LDA gives perovskite CaTiO<sub>3</sub> with 2 substitutional Nd_Ca and 1 V_Ca in 8 formula units (lowest-total-energy arrangement found, relaxed lattice and positions, Pmm2, c ≥ b ≥ a pseudocubic, uniform single domain at 0 K, cell held fixed) (remark: the same calculation in r2SCAN+rVV10 missed its lab check; the perovskite cell's tilts and polarity may come from its cation order; a very soft mode makes the permittivity uncertain along one axis; the cell is polar, so this may be a frozen ferroelectric's response; r2SCAN+rVV10 overestimates undoped CaTiO3's permittivity) a mean static permittivity of 96.7, a static permittivity along a of 156, a static permittivity along b of 85.5 and a static permittivity along c of 48.9. r2SCAN+rVV10 predicts that the reaction O(surface) + 2 HF(g) → 2 F(surface) + H2O(g) on F-substituted rutile SnO<sub>2</sub>(110) (initially bare, 1.6 O/nm² replaced, 2 F per O) (lateral cell area of 1.29 nm²) (remark: not checked against measurements; sensitive to the slab's thickness) has a mean reaction energy (from zero up to this coverage) of -2.24 eV and a mean reaction energy (from 0.8 per nm² up to this coverage) of -2.30 eV.